Crystal, Symmetry, Method, Result
CdGa2Te4, P-42m, r2SCAN+rVV10, formation energy from the elements -0.4 eV/atom
Pt4Hg2Si, P4/mmm, r²SCAN, formation energy from the elements -0.3 eV/atom
CuBe2GaSe4, I-4, r²SCAN, largest principal effective mass of holes 0.836 m₀; VB1–VB2 splitting at the VBM 0.00 eV
Na7S2Cl3, P3m1, "r2SCAN+rVV10, for one domain at 0 K", magnitude of d33 along [001] 19.6 pC/N